Cs3LuBrCl5 [No. 1] by DFT-r2SCAN -> me* 0.45 m₀
Li3HF2 [No. 15] by DFT-PBEsol (remark: doubtful) -> me* 1.02 m₀
SrMg2H6 [No. 162] by DFT-HSE06 -> me* 0.50 m₀
CuScCl4 [I-4] by DFT-HSE06 -> me* 2.21 m₀
GaAl2N3 [No. 119], -1% isotropic strain within the (001) plane by DFT (LDA) -> me* 0.38 m₀
BaSr2Sb2 [No. 164] by GLLB-SC -> me* 0.64 m₀
Al2SSe2 [No. 44] by r2SCAN+D4 -> me* 0.37 m₀
SrWS4 [No. 88] by DFT (LDA) -> me* 0.87 m₀
KLaSnF6 [No. 143] by DFT (LDA) -> me* 1.53 m₀
Zn4Pb2Se4TeS [Cm] by DFT-r2SCAN -> me* 0.49 m₀
TlPN2 [No. 227] by DFT-PBEsol -> me* 0.23 m₀
Fr2BaCl4 [No. 139] by DFT-r2SCAN -> me* 0.43 m₀